DFT results

Task: estimate the r2SCAN meta-GGA result for MgPt8In2 in Immm.
Answer: minimum Mg–Pt interatomic distance 2.73 angstrom, minimum Pt–In interatomic distance 2.73 angstrom and closest Pt–Pt contact distance 2.77 angstrom

Task: estimate the r2SCAN+U+rVV10 result for K3WBr2Cl6 in C2/m.
Answer: minimum W–Cl interatomic distance 2.34 angstrom and minimum K–Br interatomic distance 3.13 angstrom

Q: What does r2SCAN+rVV10 give for triclinic C11H8Fe2O7S2 in P-1, no. 2?
A: The minimum H–C interatomic distance is 1.09 angstrom, the minimum C–O interatomic distance is 1.15 angstrom, the closest C–C contact distance is 1.51 angstrom, the minimum Fe–C interatomic distance is 1.76 angstrom and the minimum C–S interatomic distance is 1.82 angstrom.

Q: What does r2SCAN+rVV10 give for triclinic C11H17Br2N3Zn in P-1, no. 2?
A: The minimum H–C interatomic distance is 1.08 angstrom, the minimum N–C interatomic distance is 1.28 angstrom, the minimum N–Zn interatomic distance is 2.13 angstrom and the minimum Zn–Br interatomic distance is 2.43 angstrom.

Task: estimate the r2SCAN+rVV10 result for monoclinic CuCrP2S6 in P21/c, no. 14.
Answer: minimum P–S interatomic distance 2.01 angstrom, minimum Cu–S interatomic distance 2.19 angstrom and minimum Cr–S interatomic distance 2.43 angstrom

Q: What does r2SCAN meta-GGA give for Sr5Al3F19 in I4/m?
A: The minimum Al–F interatomic distance is 1.77 angstrom and the minimum Sr–F interatomic distance is 2.34 angstrom.

Q: What does r2SCAN meta-GGA give for triclinic rhodium iridium selenide RhIrSe6 in P-1, no. 2?
A: The closest Se–Se contact distance is 2.41 angstrom, the minimum Rh–Se interatomic distance is 2.45 angstrom and the minimum Ir–Se interatomic distance is 2.48 angstrom.

Q: What does r2SCAN meta-GGA give for trigonal MgCu8In3 intermetallic in P3m1, no. 156?
A: The closest Cu–Cu contact distance is 2.45 angstrom, the minimum Cu–In interatomic distance is 2.79 angstrom and the minimum Mg–Cu interatomic distance is 2.81 angstrom.

Q: What does r2SCAN meta-GGA give for tetragonal hafnium zirconium platinum antimonide HfZr2Pt4Sb4 in I-42m, no. 121?
A: The minimum Hf–Pt interatomic distance is 2.66 angstrom, the minimum Pt–Sb interatomic distance is 2.71 angstrom and the minimum Zr–Pt interatomic distance is 2.71 angstrom.

Task: estimate the r2SCAN+U+rVV10 result for monoclinic Cu2AsCl6 in C2/c, no. 15.
Answer: minimum Cu–Cl interatomic distance 2.17 angstrom and minimum As–Cl interatomic distance 2.21 angstrom

Q: What does r2SCAN meta-GGA give for tetragonal ScPd6Zn intermetallic in P4/mmm, no. 123?
A: The closest Pd–Pd contact distance is 2.72 angstrom, the minimum Pd–Zn interatomic distance is 2.75 angstrom and the minimum Sc–Pd interatomic distance is 2.77 angstrom.

Q: What does r2SCAN meta-GGA give for CsKNaF3 in P21/m?
A: The minimum Na–F interatomic distance is 2.25 angstrom, the minimum K–F interatomic distance is 2.65 angstrom and the minimum Cs–F interatomic distance is 2.94 angstrom.

Q: What does r2SCAN+U give for rhombohedral Fe3Sb(PO4)6 in R3, no. 146?
A: The minimum P–O interatomic distance is 1.51 angstrom, the minimum Sb–O interatomic distance is 1.95 angstrom and the minimum Fe–O interatomic distance is 1.96 angstrom.

Q: What does r2SCAN meta-GGA give for cubic rhodium antimonide Rh3Sb in Pm-3m, no. 221?
A: The closest Rh–Rh contact distance is 2.78 angstrom and the minimum Rh–Sb interatomic distance is 2.78 angstrom.

Q: What does r2SCAN+rVV10 give for triclinic C20H26FNO2 in P1, no. 1?
A: The minimum C–H interatomic distance is 1.08 angstrom, the minimum C–N interatomic distance is 1.15 angstrom, the minimum C–O interatomic distance is 1.20 angstrom, the minimum C–F interatomic distance is 1.38 angstrom and the closest C–C contact distance is 1.39 angstrom.

Task: estimate the r2SCAN+U result for Rb4BaMn3F12 in Im-3m.
Answer: minimum Mn–F interatomic distance 2.00 angstrom, minimum Ba–F interatomic distance 2.44 angstrom and minimum Rb–F interatomic distance 3.14 angstrom

Task: estimate the r2SCAN meta-GGA result for monoclinic La6ScIn2 intermetallic in C2/m, no. 12.
Answer: minimum Sc–In interatomic distance 3.04 angstrom, closest La–La contact distance 3.38 angstrom, minimum La–In interatomic distance 3.42 angstrom and minimum La–Sc interatomic distance 3.49 angstrom

Task: estimate the r2SCAN+rVV10 result for monoclinic thallium actinium telluride Tl5AcTe4 in C2/m, no. 12.
Answer: minimum Tl–Te interatomic distance 3.19 angstrom, minimum Ac–Te interatomic distance 3.29 angstrom and closest Tl–Tl contact distance 3.41 angstrom

Q: What does r2SCAN meta-GGA give for Zr5Co19P12 in P-62m?
A: The minimum Co–P interatomic distance is 2.08 angstrom and the minimum Zr–P interatomic distance is 2.74 angstrom.

Task: estimate the r2SCAN meta-GGA result for trigonal LaPdAuSn intermetallic in P-3m1, no. 164.
Answer: minimum Pd–Sn interatomic distance 2.80 angstrom, minimum Au–Sn interatomic distance 2.91 angstrom and minimum La–Pd interatomic distance 3.02 angstrom

Q: What does r2SCAN meta-GGA give for orthorhombic Sc2HfNiIr2Al3 in Amm2, no. 38?
A: The minimum Ni–Al interatomic distance is 2.44 angstrom, the minimum Ir–Al interatomic distance is 2.67 angstrom, the minimum Hf–Ir interatomic distance is 2.71 angstrom and the minimum Sc–Ir interatomic distance is 2.78 angstrom.

Task: estimate the r2SCAN meta-GGA result for monoclinic Hf3CSe3 in P21/m, no. 11.
Answer: minimum Hf–C interatomic distance 2.26 angstrom and minimum Hf–Se interatomic distance 2.62 angstrom

Q: What does r2SCAN meta-GGA give for monoclinic Ag4Zn7Al intermetallic in Cm, no. 8?
A: The minimum Ag–Zn interatomic distance is 2.53 angstrom, the closest Zn–Zn contact distance is 2.60 angstrom, the minimum Ag–Al interatomic distance is 2.69 angstrom and the minimum Zn–Al interatomic distance is 2.69 angstrom.

Task: estimate the r2SCAN meta-GGA result for tetragonal Zr4RhAl intermetallic in I422, no. 97.
Answer: minimum Rh–Al interatomic distance 2.66 angstrom and minimum Zr–Rh interatomic distance 2.87 angstrom